Crystal; Symmetry; Method; Calculated energy gap including spin-orbit interaction [eV]
Co3RhTe8; C2/m; HSE06; 0.00